Relaxed structures from a DFT study of an O vacancy near the interface of amorphous HfO2 on monolayer WS2

They can include metastable forms and reference structures, such as a clean host or a free molecule. Learned potentials proposed many of the starting structures, and made any amorphous part.

A reaction's end (H10Hf46O95S32W16), relaxed in r2SCAN+rVV10:
199
Lattice="12.6808 0 0 0 10.9819 0 0 0 19.6542" pbc="T T T"
S 1.351 1.42 1.516
S 4.502 1.424 1.523
S 7.669 1.42 1.493
S 10.866 1.426 1.518
S 9.281 4.146 1.504
S 2.927 4.161 1.544
S 6.086 4.16 1.506
S 12.455 4.151 1.51
S 1.358 6.904 1.504
S 4.493 6.925 1.536
S 7.673 6.906 1.485
S 10.865 6.892 1.472
S 2.943 9.668 1.511
S 6.089 9.667 1.527
S 9.276 9.678 1.497
S 12.465 9.662 1.473
W 9.267 5.993 3.041
W 10.877 8.731 3.023
W 2.924 0.506 3.091
W 6.095 0.51 3.082
W 9.261 0.513 3.058
W 12.446 0.49 3.067
W 1.343 3.241 3.099
W 4.517 3.249 3.093
W 7.682 3.251 3.058
W 10.864 3.254 3.082
W 2.93 5.995 3.095
W 6.099 5.997 3.066
W 12.448 5.991 3.059
W 1.353 8.737 3.058
W 4.515 8.748 3.091
W 7.68 8.736 3.052
S 1.32 1.399 4.641
S 7.681 1.428 4.635
S 10.838 1.405 4.632
S 6.114 4.174 4.634
S 9.265 4.176 4.626
S 12.439 4.181 4.646
S 1.341 6.914 4.639
S 4.529 6.912 4.647
S 7.693 6.913 4.614
S 10.845 6.909 4.592
S 9.285 9.629 4.572
S 12.446 9.628 4.601
S 2.921 9.651 4.649
S 6.115 9.655 4.648
S 4.513 1.418 4.658
S 2.939 4.165 4.667
H 8.981 10.088 6.706
H 11.254 7.379 7.015
O 2.421 1.927 7.184
H 9.015 3.383 7.16
O 12.047 2.543 7.317
O 11.885 10.618 7.303
H 6.304 5.417 7.412
O 12.132 7.46 7.408
O 9.126 10.77 7.37
O 6.686 6.303 7.543
Hf 10.714 1.163 7.558
O 1.567 4.724 7.615
O 3.609 6.626 7.56
O 5.327 3.869 7.757
O 8.943 2.794 7.93
O 4.292 9.758 7.872
O 1.901 9.724 8.018
Hf 3.591 4.74 8.209
O 5.145 1.077 8.285
Hf 1.042 2.799 8.308
Hf 3.08 0.478 8.351
O 11.053 4.922 8.383
Hf 12.646 9.244 8.448
O 7.54 8.964 8.499
Hf 0.115 5.794 8.595
Hf 6.572 2.591 8.665
Hf 3.261 8.159 8.688
Hf 5.959 10.198 8.884
O 1.298 7.459 9.104
O 7.477 0.676 9.269
O 1.014 1.087 9.318
Hf 7.179 7.023 9.263
O 9.111 6.416 9.412
O 10.676 8.831 9.431
Hf 9.078 10.048 9.428
O 10.447 0.713 9.46
O 2.992 3.147 9.465
O 7.47 4.41 9.532
Hf 9.591 4.381 9.617
O 5.273 8.019 9.603
O 0.722 4.223 10.024
O 3.587 5.58 10.074
O 3.137 0.155 10.359
O 12.133 6.508 10.445
O 0.427 9.636 10.396
O 5.96 2.581 10.536
O 11.137 3.187 10.595
O 3.042 8.231 10.84
O 5.765 10.572 10.817
O 8.413 8.526 10.867
O 8.56 2.665 11.018
Hf 10.177 7.342 10.957
O 6.51 6.191 11.109
Hf 1.113 0.465 11.213
Hf 0.87 7.848 11.228
Hf 10.3 1.564 11.34
Hf 2.643 3.987 11.269
O 8.856 10.926 11.332
Hf 7.091 1.078 11.442
O 10.198 5.319 11.405
Hf 4.594 6.825 11.363
Hf 6.903 4.192 11.565
Hf 12.131 4.677 11.69
H 3.861 2.342 11.871
Hf 4.002 10.091 11.861
H 4.344 2.955 11.976
O 1.418 5.565 11.986
O 1.577 2.307 12.072
O 11.613 8.225 12.15
O 11.981 0.697 12.217
O 5.249 8.532 12.481
O 2.053 10.239 12.527
Hf 8.224 9.292 12.782
O 6.808 2.46 13.04
O 9.246 7.387 13.015
O 4.492 0.498 13.123
O 8.203 4.683 13.08
O 1.494 7.901 13.091
O 3.753 6.525 13.232
O 7.127 10.899 13.203
O 9.781 1.704 13.319
O 12.242 3.597 13.41
O 9.919 9.823 13.548
O 2.78 4.027 13.574
O 12.151 6.16 13.699
Hf 1.773 6.085 14.027
Hf 1.301 2.614 14.148
Hf 11.026 7.944 14.086
Hf 11.147 0.356 14.169
O 6.013 5.97 14.244
Hf 8.514 3.017 14.319
Hf 4.6 4.501 14.446
Hf 8.045 6.29 14.439
Hf 5.043 7.779 14.363
O 7.188 8.332 14.437
Hf 1.589 9.463 14.422
Hf 5.863 0.878 14.47
O 12.227 9.587 14.577
O 1.696 0.56 14.682
O 3.542 9.085 14.869
O 4.771 2.523 15.114
Hf 11.54 4.785 15.215
O 9.984 6.186 15.179
O 0.929 4.553 15.323
O 12.423 1.772 15.363
O 1.343 7.534 15.425
O 10.159 3.274 15.503
O 7.806 4.533 15.55
O 3.377 5.777 15.527
O 7.501 1.788 15.558
O 5.701 10.281 15.689
O 10.156 0.544 15.845
O 9.911 8.719 15.918
O 2.268 2.613 16.108
O 5.231 7.791 16.403
O 11.976 6.534 16.479
O 7.839 6.935 16.517
O 5.281 4.508 16.622
Hf 7.074 8.896 16.634
Hf 1.282 0.736 16.731
O 1.634 9.683 16.674
Hf 3.884 9.511 16.875
Hf 11.214 2.092 17.065
Hf 4.234 2.484 17.091
Hf 10.16 7.119 17.15
O 11.828 4.083 17.188
O 8.064 10.531 17.209
O 3.342 0.544 17.298
Hf 1.231 3.991 17.306
Hf 0.818 7.731 17.29
O 12.062 0.136 17.429
Hf 7.188 5.072 17.363
Hf 10.247 10.189 17.393
Hf 7.737 1.565 17.525
Hf 3.796 5.991 17.479
O 3.051 7.918 17.837
O 5.789 1.577 17.922
O 1.622 5.923 17.89
O 0.561 2.221 18.032
O 11.591 8.478 17.972
O 3.247 3.996 18.079
O 9.737 1.287 18.227
O 7.811 3.441 18.187
O 5.636 9.447 18.175
O 9.164 5.658 18.26
O 8.933 8.51 18.292
H 5.827 10.322 18.547
O 5.663 6.095 18.551
H 9.54 4.867 18.663
H 5.825 6.908 19.045
H 8.807 8.336 19.23

A reaction's end (H10Hf46O95S32W16), relaxed in r2SCAN+rVV10:
199
Lattice="12.6808 0 0 0 10.9819 0 0 0 19.6542" pbc="T T T"
S 1.388 1.462 1.51
S 4.536 1.467 1.517
S 7.705 1.458 1.484
S 10.902 1.465 1.508
S 2.963 4.204 1.545
S 6.121 4.195 1.496
S 9.318 4.182 1.495
S 12.493 4.189 1.502
S 1.396 6.945 1.496
S 7.712 6.947 1.472
S 10.902 6.931 1.46
S 4.527 6.967 1.524
S 2.978 9.711 1.501
S 6.127 9.71 1.516
S 9.313 9.719 1.486
S 12.501 9.702 1.464
W 9.297 0.552 3.048
W 7.718 3.289 3.048
W 6.137 6.037 3.048
W 9.303 6.031 3.029
W 12.485 6.031 3.049
W 1.389 8.777 3.049
W 7.718 8.776 3.041
W 10.912 8.771 3.013
W 2.96 0.547 3.084
W 12.48 0.53 3.058
W 6.131 0.551 3.073
W 1.379 3.283 3.095
W 4.555 3.289 3.089
W 10.9 3.292 3.074
W 2.968 6.041 3.091
W 4.553 8.791 3.078
S 1.353 1.437 4.631
S 10.872 1.443 4.625
S 7.718 1.468 4.625
S 6.153 4.218 4.623
S 9.3 4.215 4.615
S 12.472 4.221 4.638
S 10.878 6.948 4.577
S 1.375 6.955 4.632
S 4.577 6.956 4.626
S 7.728 6.95 4.603
S 2.959 9.689 4.64
S 6.152 9.695 4.637
S 9.322 9.669 4.564
S 12.481 9.668 4.593
S 4.55 1.457 4.652
S 2.979 4.21 4.666
H 8.979 10.117 6.705
H 11.175 7.361 7.01
O 2.44 1.905 7.177
H 9.027 3.389 7.173
O 3.451 6.723 7.204
O 12.052 2.549 7.316
O 11.848 10.627 7.304
O 12.056 7.446 7.396
O 9.096 10.796 7.379
H 6.299 5.371 7.465
Hf 10.694 1.189 7.577
O 1.491 4.759 7.573
O 6.55 6.302 7.608
O 5.285 3.872 7.725
O 4.253 9.707 7.843
O 8.97 2.805 7.948
Hf 3.557 4.882 8.009
O 1.846 9.68 7.985
Hf 3.023 0.393 8.32
O 5.069 1.048 8.314
Hf 1.071 2.814 8.252
O 10.986 4.929 8.381
Hf 12.594 9.228 8.429
O 7.514 8.948 8.509
Hf 0.045 5.796 8.583
Hf 3.222 8.049 8.61
Hf 6.429 2.576 8.716
Hf 5.904 10.144 8.882
O 1.223 7.464 9.087
O 7.417 0.681 9.282
O 1.034 1.136 9.315
Hf 7.105 7.004 9.321
O 3.003 3.367 9.396
O 9.042 6.404 9.434
O 10.625 8.826 9.426
Hf 9.033 10.054 9.424
O 10.423 0.718 9.472
O 7.408 4.386 9.554
Hf 9.531 4.368 9.614
O 3.517 6.021 9.639
O 5.252 8.077 9.595
O 0.66 4.208 10.029
O 3.105 0.131 10.33
O 12.089 6.508 10.445
O 0.379 9.655 10.37
O 5.856 2.57 10.623
O 11.082 3.209 10.62
O 2.97 8.283 10.845
O 5.724 10.552 10.811
O 8.374 8.518 10.882
O 8.517 2.678 11.031
Hf 10.139 7.343 10.952
O 6.362 6.127 11.136
Hf 1.096 0.449 11.191
Hf 2.462 3.963 11.199
Hf 0.839 7.868 11.216
Hf 10.269 1.571 11.349
Hf 4.435 6.822 11.297
O 8.831 10.925 11.339
Hf 7.04 1.022 11.45
O 10.136 5.329 11.418
H 4.157 4.831 11.471
Hf 6.897 4.118 11.608
Hf 12.061 4.712 11.713
O 1.414 5.593 11.948
Hf 3.976 10.102 11.855
O 1.71 2.265 12.067
O 11.589 8.23 12.144
O 11.986 0.731 12.204
O 5.183 8.513 12.446
O 2.016 10.24 12.526
H 5.397 4.163 12.849
Hf 8.236 9.277 12.797
O 9.242 7.376 13.03
O 4.49 0.543 13.094
O 6.902 2.347 13.068
O 8.175 4.66 13.114
O 1.478 7.881 13.085
O 7.075 10.819 13.195
O 9.794 1.704 13.331
O 3.775 6.501 13.26
O 12.304 3.569 13.374
O 9.933 9.826 13.549
O 2.829 4.016 13.581
O 12.117 6.122 13.655
Hf 1.8 6.065 14.017
Hf 11.025 7.937 14.083
Hf 11.168 0.36 14.165
Hf 1.359 2.602 14.154
Hf 5.053 7.792 14.334
Hf 8.512 2.988 14.354
O 6 5.983 14.383
O 7.188 8.318 14.435
Hf 1.591 9.445 14.417
Hf 5.857 0.872 14.461
Hf 8.036 6.275 14.463
Hf 4.625 4.486 14.597
O 12.233 9.581 14.572
O 1.719 0.547 14.693
O 3.545 9.085 14.859
O 4.793 2.492 15.197
Hf 11.551 4.771 15.209
O 9.979 6.162 15.186
O 0.936 4.539 15.312
O 12.444 1.765 15.362
O 1.353 7.51 15.412
O 10.18 3.262 15.501
O 7.501 1.766 15.597
O 7.803 4.511 15.584
O 3.335 5.75 15.593
O 5.701 10.282 15.693
O 10.172 0.534 15.84
O 9.924 8.705 15.91
O 2.284 2.603 16.118
O 11.981 6.527 16.447
O 5.218 7.807 16.398
O 7.846 6.936 16.536
Hf 7.057 8.892 16.636
Hf 1.284 0.719 16.733
O 5.269 4.488 16.688
O 1.635 9.663 16.667
Hf 3.88 9.485 16.875
Hf 11.224 2.082 17.063
Hf 10.167 7.107 17.145
Hf 4.232 2.434 17.163
O 11.835 4.078 17.187
O 8.07 10.513 17.218
O 3.334 0.522 17.333
Hf 1.234 3.981 17.305
Hf 0.821 7.715 17.282
O 12.07 0.123 17.429
Hf 7.199 5.069 17.393
Hf 10.255 10.176 17.387
Hf 3.778 5.973 17.527
Hf 7.737 1.545 17.563
O 1.607 5.907 17.915
O 3.042 7.904 17.852
O 5.794 1.545 17.993
O 0.561 2.211 18.028
O 11.611 8.46 17.96
O 3.231 3.968 18.118
O 9.747 1.276 18.225
O 7.807 3.43 18.209
O 5.629 9.444 18.181
O 9.175 5.646 18.263
O 8.973 8.503 18.303
O 5.672 6.116 18.557
H 5.811 10.323 18.55
H 9.558 4.86 18.671
H 5.833 6.939 19.034
H 8.865 8.321 19.242

A reaction's end (H10Hf46O95S32W16), relaxed in r2SCAN+rVV10:
199
Lattice="12.6808 0 0 0 10.9819 0 0 0 19.6542" pbc="T T T"
S 7.547 1.327 1.302
S 1.235 1.326 1.513
S 4.4 1.331 1.524
S 2.811 4.062 1.536
S 6.001 4.067 1.514
S 9.162 4.061 1.52
S 12.327 4.054 1.517
S 1.24 6.807 1.504
S 4.381 6.835 1.519
S 7.581 6.85 1.486
S 10.754 6.805 1.47
S 2.832 9.573 1.505
S 5.985 9.604 1.536
S 9.187 9.626 1.531
S 12.367 9.563 1.482
S 10.731 1.313 1.565
W 10.81 8.623 3.04
W 2.802 0.405 3.085
W 12.365 0.369 3.076
W 6.084 0.491 3.069
W 8.976 0.536 3.066
W 7.575 3.026 3.052
W 1.229 3.15 3.098
W 4.407 3.162 3.081
W 10.745 3.166 3.097
W 2.824 5.897 3.082
W 6.004 5.939 3.055
W 9.152 5.937 3.052
W 12.325 5.899 3.064
W 1.252 8.641 3.06
W 4.392 8.659 3.083
W 7.574 8.666 3.055
S 1.216 1.31 4.645
S 4.419 1.325 4.632
S 10.701 1.297 4.639
S 6.025 4.082 4.604
S 9.123 4.082 4.627
S 12.326 4.089 4.646
S 1.24 6.811 4.632
S 4.42 6.82 4.638
S 10.736 6.819 4.623
S 7.581 6.853 4.615
S 12.361 9.53 4.615
S 2.821 9.556 4.646
S 6.003 9.599 4.633
S 9.18 9.595 4.559
S 2.836 4.074 4.657
S 7.53 1.367 4.805
H 8.903 10.118 6.666
H 11.462 7.438 6.758
H 8.933 3.357 7.054
O 2.408 1.977 7.183
H 6.306 5.506 7.32
O 11.914 10.695 7.317
Hf 10.672 1.191 7.425
O 12.001 2.589 7.354
O 12.208 7.54 7.373
O 9.132 10.731 7.382
O 6.645 6.37 7.595
O 1.631 4.761 7.728
O 5.361 3.901 7.828
O 3.66 6.624 7.83
O 8.939 2.87 7.902
O 4.316 9.847 7.871
O 1.905 9.815 8.036
Hf 1.015 2.823 8.267
O 11.136 4.997 8.257
Hf 3.107 0.57 8.358
O 5.16 1.158 8.356
Hf 3.663 4.725 8.361
Hf 12.649 9.317 8.435
Hf 0.16 5.896 8.532
O 7.548 9 8.532
Hf 6.617 2.621 8.678
Hf 3.248 8.297 8.691
Hf 5.983 10.249 8.887
O 1.31 7.523 9.116
O 7.486 0.733 9.295
O 1.044 1.148 9.346
O 9.173 6.5 9.326
Hf 7.222 7.049 9.276
O 10.405 0.793 9.394
Hf 9.097 10.101 9.409
O 2.972 3.11 9.505
O 7.586 4.487 9.516
Hf 9.692 4.45 9.453
O 10.71 8.9 9.455
O 5.318 8.117 9.636
O 0.714 4.197 10.102
O 3.177 0.158 10.367
O 3.789 5.355 10.379
O 12.131 6.519 10.401
O 0.458 9.663 10.409
O 6.015 2.701 10.6
O 11.123 3.265 10.562
O 3.047 8.256 10.791
O 5.815 10.604 10.836
Hf 10.189 7.4 10.93
O 8.429 8.549 10.886
O 8.596 2.705 11.002
O 6.492 6.151 11.146
Hf 1.157 0.457 11.203
Hf 2.425 3.963 11.232
Hf 0.861 7.859 11.225
Hf 10.339 1.595 11.285
O 10.13 5.37 11.335
Hf 4.618 7.018 11.303
O 8.863 10.973 11.336
Hf 7.09 1.101 11.488
Hf 7.22 4.187 11.52
Hf 12.06 4.752 11.723
Hf 4.067 10.253 11.943
O 1.38 5.619 11.982
O 1.758 2.237 12.136
O 11.646 8.227 12.136
O 12.022 0.757 12.165
H 4.97 4.332 12.356
H 5.194 3.613 12.501
O 5.241 8.62 12.52
O 2.122 10.273 12.555
Hf 8.259 9.315 12.8
O 9.278 7.416 13.036
O 4.645 0.724 13.066
O 6.893 2.536 13.067
O 8.352 4.686 13.145
O 1.561 7.92 13.07
O 3.837 6.491 13.156
O 9.822 1.752 13.285
O 7.187 10.936 13.261
O 12.34 3.605 13.363
O 9.967 9.852 13.521
O 2.888 4.061 13.56
O 12.144 6.167 13.674
Hf 1.825 6.109 14.007
Hf 11.189 0.407 14.133
Hf 11.047 7.976 14.096
Hf 1.389 2.624 14.177
O 6.042 5.883 14.197
Hf 8.572 3.011 14.41
Hf 5.072 7.752 14.368
O 7.185 8.304 14.425
Hf 1.631 9.475 14.43
Hf 8.094 6.296 14.473
O 12.274 9.629 14.522
Hf 5.955 0.914 14.568
O 1.777 0.577 14.704
Hf 4.637 4.529 14.706
O 3.597 9.09 14.854
O 4.825 2.525 15.228
Hf 11.597 4.814 15.23
O 10.021 6.191 15.202
O 12.48 1.797 15.34
O 0.993 4.587 15.311
O 1.357 7.545 15.404
O 10.235 3.298 15.508
O 7.813 4.546 15.59
O 3.416 5.865 15.568
O 7.542 1.802 15.655
O 5.712 10.306 15.723
O 10.214 0.569 15.805
O 9.977 8.717 15.884
O 2.314 2.646 16.118
O 5.263 7.791 16.384
O 12.018 6.546 16.482
O 7.89 6.95 16.526
Hf 1.313 0.745 16.737
O 5.288 4.567 16.671
Hf 7.106 8.894 16.688
O 1.675 9.689 16.653
Hf 3.928 9.525 16.883
Hf 11.263 2.107 17.067
O 8.109 10.547 17.128
Hf 4.234 2.451 17.201
O 11.882 4.104 17.184
Hf 10.207 7.145 17.175
O 3.357 0.544 17.335
Hf 1.267 4.018 17.324
Hf 0.851 7.754 17.295
O 12.11 0.145 17.386
Hf 7.268 5.096 17.432
Hf 10.284 10.216 17.363
Hf 3.826 6.035 17.578
Hf 7.751 1.537 17.692
O 3.077 7.948 17.837
O 1.658 5.953 17.891
O 11.632 8.506 17.943
O 5.793 1.599 17.983
O 0.595 2.234 18.012
O 3.266 4.026 18.104
O 9.8 1.26 18.198
O 7.882 3.439 18.172
O 5.673 9.382 18.18
O 9.206 5.672 18.264
O 8.969 8.555 18.266
O 5.721 6.097 18.559
H 9.564 4.985 18.842
H 5.854 10.077 18.83
H 8.893 8.571 19.234
H 5.887 6.662 19.326

A reaction's end (H10Hf46O95S32W16), relaxed in r2SCAN+rVV10:
199
Lattice="12.6808 0 0 0 10.9819 0 0 0 19.6542" pbc="T T T"
S 1.388 1.434 1.513
S 4.535 1.439 1.521
S 7.704 1.43 1.485
S 10.902 1.437 1.509
S 2.963 4.176 1.549
S 6.119 4.168 1.498
S 9.318 4.156 1.495
S 12.494 4.162 1.504
S 1.396 6.918 1.5
S 4.526 6.939 1.529
S 7.711 6.921 1.475
S 10.902 6.904 1.463
S 2.978 9.682 1.506
S 6.127 9.681 1.52
S 9.313 9.69 1.491
S 12.502 9.673 1.468
W 7.718 3.262 3.049
W 9.303 6.004 3.03
W 7.717 8.749 3.046
W 10.912 8.743 3.018
W 2.96 0.519 3.088
W 6.13 0.523 3.076
W 9.297 0.525 3.051
W 12.48 0.502 3.061
W 1.379 3.255 3.098
W 4.555 3.261 3.092
W 10.9 3.265 3.074
W 2.967 6.013 3.095
W 6.137 6.009 3.051
W 12.485 6.003 3.052
W 1.389 8.749 3.054
W 4.553 8.763 3.083
S 1.352 1.409 4.634
S 7.718 1.441 4.627
S 10.871 1.418 4.626
S 6.154 4.19 4.626
S 9.3 4.187 4.616
S 12.471 4.194 4.639
S 1.373 6.927 4.637
S 4.578 6.927 4.631
S 7.728 6.922 4.606
S 10.878 6.919 4.58
S 9.322 9.643 4.568
S 12.481 9.641 4.598
S 2.959 9.661 4.645
S 6.152 9.668 4.642
S 4.55 1.429 4.656
S 2.978 4.182 4.669
H 8.965 10.113 6.707
H 11.16 7.363 7.014
O 2.427 1.909 7.178
H 9.015 3.388 7.172
O 3.436 6.725 7.205
O 12.038 2.549 7.316
O 11.836 10.628 7.303
O 12.042 7.448 7.397
O 9.084 10.794 7.379
H 6.282 5.37 7.47
Hf 10.68 1.188 7.576
O 1.477 4.76 7.572
O 6.535 6.302 7.609
O 5.272 3.875 7.726
O 4.239 9.71 7.843
O 8.956 2.806 7.949
Hf 3.543 4.883 8.011
O 1.834 9.682 7.986
Hf 3.01 0.397 8.32
O 5.056 1.051 8.314
Hf 1.057 2.817 8.252
O 10.973 4.931 8.38
Hf 12.582 9.23 8.43
O 7.5 8.949 8.51
Hf 0.032 5.798 8.583
Hf 3.208 8.051 8.61
Hf 6.416 2.579 8.716
Hf 5.891 10.146 8.882
O 1.209 7.467 9.088
O 7.404 0.682 9.282
O 1.022 1.138 9.316
Hf 7.092 7.005 9.321
O 2.99 3.37 9.396
O 9.028 6.406 9.433
O 10.612 8.828 9.427
Hf 9.02 10.055 9.425
O 10.41 0.718 9.471
O 7.395 4.388 9.555
Hf 9.518 4.37 9.613
O 3.504 6.023 9.64
O 5.239 8.079 9.595
O 0.647 4.21 10.029
O 3.093 0.135 10.331
O 12.075 6.51 10.445
O 0.366 9.657 10.371
O 5.843 2.572 10.623
O 11.068 3.211 10.619
O 2.957 8.286 10.846
O 5.711 10.555 10.811
O 8.361 8.52 10.883
O 8.504 2.68 11.03
Hf 10.126 7.344 10.953
O 6.349 6.13 11.137
Hf 1.084 0.451 11.191
Hf 2.45 3.966 11.2
Hf 0.825 7.869 11.216
Hf 10.256 1.572 11.349
Hf 4.421 6.825 11.298
O 8.818 10.927 11.339
Hf 7.027 1.024 11.45
O 10.123 5.33 11.418
H 4.144 4.834 11.473
Hf 6.884 4.121 11.609
Hf 12.047 4.713 11.713
O 1.401 5.596 11.948
Hf 3.963 10.104 11.855
O 1.697 2.267 12.067
O 11.576 8.232 12.144
O 11.973 0.733 12.204
O 5.171 8.516 12.447
O 2.004 10.244 12.527
H 5.384 4.165 12.848
Hf 8.224 9.279 12.798
O 9.229 7.378 13.031
O 4.477 0.546 13.095
O 6.889 2.349 13.067
O 8.162 4.662 13.113
O 1.464 7.884 13.085
O 7.062 10.822 13.196
O 9.782 1.706 13.331
O 3.762 6.505 13.261
O 12.291 3.571 13.374
O 9.921 9.828 13.549
O 2.816 4.019 13.58
O 12.104 6.124 13.654
Hf 1.788 6.068 14.017
Hf 11.013 7.938 14.085
Hf 11.156 0.362 14.164
Hf 1.346 2.605 14.154
Hf 5.041 7.795 14.335
Hf 8.499 2.99 14.354
O 5.987 5.986 14.383
O 7.175 8.32 14.436
Hf 1.578 9.448 14.417
Hf 5.844 0.873 14.461
Hf 8.022 6.277 14.463
Hf 4.612 4.489 14.597
O 12.22 9.583 14.574
O 1.706 0.55 14.693
O 3.533 9.088 14.859
O 4.78 2.494 15.197
Hf 11.538 4.773 15.207
O 9.964 6.162 15.186
O 0.923 4.542 15.312
O 12.431 1.768 15.362
O 1.343 7.513 15.412
O 10.167 3.264 15.501
O 7.488 1.768 15.597
O 7.789 4.513 15.583
O 3.322 5.751 15.594
O 5.688 10.283 15.693
O 10.159 0.537 15.839
O 9.909 8.707 15.909
O 2.272 2.607 16.118
O 11.967 6.535 16.441
O 5.205 7.809 16.4
O 7.833 6.937 16.536
Hf 7.045 8.894 16.638
Hf 1.271 0.722 16.733
O 5.256 4.49 16.688
O 1.622 9.666 16.667
Hf 3.867 9.488 16.875
Hf 11.211 2.085 17.063
Hf 10.152 7.109 17.144
Hf 4.218 2.438 17.162
O 11.822 4.084 17.186
O 8.058 10.516 17.216
O 3.321 0.525 17.333
Hf 1.221 3.984 17.305
Hf 0.807 7.719 17.281
O 12.057 0.125 17.429
Hf 7.187 5.071 17.393
Hf 10.241 10.178 17.385
Hf 3.765 5.977 17.527
Hf 7.724 1.548 17.562
O 1.591 5.912 17.913
O 3.029 7.907 17.854
O 5.781 1.547 17.992
O 0.547 2.215 18.028
O 11.595 8.461 17.961
O 3.218 3.973 18.118
O 9.734 1.278 18.224
O 7.795 3.432 18.21
O 5.615 9.452 18.181
O 9.163 5.647 18.264
O 8.954 8.505 18.3
H 5.796 10.333 18.546
O 5.66 6.115 18.557
H 9.546 4.861 18.672
H 5.822 6.933 19.042
H 8.849 8.332 19.241

A reaction's end (H8Hf46O95S32W16), relaxed in r2SCAN+rVV10:
197
Lattice="12.6808 0 0 0 10.9819 0 0 0 19.6542" pbc="T T T"
S 1.355 1.381 1.523
S 4.505 1.385 1.53
S 7.673 1.381 1.499
S 10.87 1.386 1.524
S 6.088 4.123 1.511
S 9.284 4.11 1.507
S 12.46 4.114 1.515
S 1.363 6.867 1.511
S 4.497 6.886 1.544
S 7.677 6.87 1.492
S 10.869 6.856 1.479
S 2.946 9.629 1.519
S 6.093 9.627 1.535
S 9.28 9.638 1.509
S 12.468 9.623 1.483
S 2.93 4.122 1.55
W 9.271 5.956 3.047
W 10.881 8.693 3.034
W 2.928 0.468 3.099
W 6.099 0.471 3.088
W 9.264 0.476 3.066
W 12.45 0.452 3.075
W 1.347 3.203 3.105
W 4.521 3.211 3.099
W 7.685 3.213 3.062
W 10.868 3.217 3.086
W 2.934 5.957 3.102
W 6.103 5.959 3.072
W 12.453 5.954 3.066
W 1.357 8.699 3.067
W 4.519 8.709 3.099
W 7.684 8.697 3.062
S 1.324 1.361 4.649
S 7.685 1.392 4.639
S 10.842 1.371 4.638
S 6.118 4.135 4.639
S 9.268 4.138 4.629
S 1.345 6.875 4.647
S 7.697 6.873 4.622
S 10.848 6.87 4.599
S 9.288 9.593 4.584
S 12.45 9.592 4.612
S 4.517 1.38 4.665
S 2.943 4.126 4.674
S 12.443 4.143 4.65
S 4.533 6.872 4.654
S 2.926 9.612 4.657
S 6.118 9.617 4.657
H 8.969 10.101 6.71
H 11.233 7.389 7.026
O 2.42 1.955 7.189
H 8.998 3.403 7.179
O 12.041 2.552 7.323
O 11.873 10.63 7.304
H 6.295 5.423 7.422
O 12.114 7.469 7.413
O 9.113 10.786 7.372
Hf 10.702 1.176 7.56
O 1.558 4.735 7.632
O 6.682 6.307 7.552
O 3.606 6.627 7.587
O 5.316 3.873 7.766
O 4.288 9.769 7.855
O 8.931 2.814 7.951
O 1.89 9.736 8.003
Hf 3.585 4.739 8.226
Hf 3.075 0.488 8.34
O 5.131 1.089 8.294
Hf 1.034 2.809 8.316
O 11.04 4.925 8.405
Hf 12.638 9.257 8.447
O 7.535 8.976 8.5
Hf 0.098 5.805 8.597
Hf 6.552 2.603 8.7
Hf 3.251 8.181 8.683
Hf 5.951 10.208 8.88
O 1.29 7.471 9.098
O 7.462 0.695 9.273
O 1.016 1.094 9.318
Hf 7.173 7.035 9.269
O 9.101 6.424 9.418
O 10.669 8.847 9.432
Hf 9.067 10.063 9.431
O 10.442 0.724 9.462
O 2.98 3.152 9.488
O 7.438 4.419 9.561
Hf 9.565 4.389 9.638
O 5.268 8.037 9.598
O 0.715 4.225 10.043
O 3.603 5.562 10.104
O 3.141 0.132 10.338
O 12.13 6.522 10.445
O 0.431 9.65 10.394
O 5.906 2.586 10.572
O 11.118 3.206 10.61
O 3.037 8.239 10.827
O 5.779 10.563 10.815
O 8.411 8.539 10.87
O 8.541 2.663 11.015
Hf 10.173 7.357 10.957
O 6.507 6.216 11.12
Hf 1.134 0.473 11.209
Hf 0.872 7.862 11.222
Hf 10.291 1.575 11.34
Hf 2.635 4.016 11.282
O 8.844 10.939 11.334
O 10.19 5.341 11.416
Hf 4.597 6.86 11.357
Hf 7.068 1.091 11.457
Hf 6.846 4.202 11.595
Hf 12.12 4.701 11.697
Hf 4.019 10.129 11.871
O 1.425 5.58 11.977
O 1.716 2.283 12.079
O 11.616 8.239 12.146
O 12.008 0.738 12.212
O 5.239 8.556 12.493
O 2.069 10.25 12.53
Hf 8.234 9.311 12.784
O 9.253 7.408 13.018
O 4.533 0.577 13.073
O 6.82 2.477 13.061
O 8.194 4.696 13.075
O 1.494 7.912 13.087
O 3.755 6.54 13.214
O 7.139 10.914 13.217
O 9.792 1.72 13.319
O 12.294 3.591 13.389
O 9.936 9.843 13.539
O 2.801 4.038 13.553
O 12.153 6.16 13.679
Hf 1.792 6.1 14.023
Hf 1.339 2.611 14.145
Hf 11.036 7.959 14.081
Hf 11.166 0.376 14.161
O 6.022 5.979 14.247
Hf 8.524 3.036 14.316
Hf 4.621 4.492 14.416
Hf 8.052 6.305 14.435
Hf 5.041 7.776 14.366
O 7.189 8.346 14.435
Hf 1.602 9.472 14.421
Hf 5.872 0.902 14.473
O 12.24 9.604 14.572
O 1.723 0.568 14.686
O 3.556 9.105 14.867
O 4.776 2.534 15.124
Hf 11.56 4.799 15.208
O 9.995 6.196 15.171
O 0.952 4.569 15.315
O 12.447 1.781 15.358
O 1.358 7.545 15.419
O 10.183 3.289 15.489
O 3.41 5.802 15.505
O 7.511 1.809 15.561
O 7.826 4.549 15.552
O 5.704 10.306 15.693
O 10.176 0.56 15.837
O 9.923 8.733 15.907
O 2.284 2.627 16.106
O 5.242 7.809 16.403
O 11.988 6.553 16.461
O 7.852 6.952 16.514
O 5.3 4.516 16.631
Hf 7.084 8.913 16.625
Hf 1.297 0.748 16.734
O 1.644 9.695 16.673
Hf 3.898 9.53 16.875
Hf 11.229 2.107 17.057
Hf 4.25 2.505 17.1
Hf 10.17 7.132 17.141
O 11.844 4.1 17.181
O 8.078 10.548 17.197
O 3.352 0.56 17.306
Hf 1.245 4.007 17.3
Hf 0.83 7.746 17.285
O 12.075 0.15 17.428
Hf 7.2 5.087 17.363
Hf 10.261 10.203 17.383
Hf 7.748 1.581 17.528
Hf 3.814 6.007 17.465
O 3.065 7.933 17.832
O 5.802 1.593 17.933
O 1.635 5.939 17.877
O 0.574 2.237 18.028
O 11.603 8.488 17.964
O 3.257 4.018 18.076
O 9.752 1.303 18.219
O 7.827 3.457 18.187
O 5.651 9.464 18.174
O 9.179 5.675 18.261
O 8.948 8.528 18.283
O 5.676 6.119 18.548
H 5.841 10.339 18.546
H 9.554 4.883 18.663
H 5.834 6.941 19.028
H 8.829 8.364 19.223
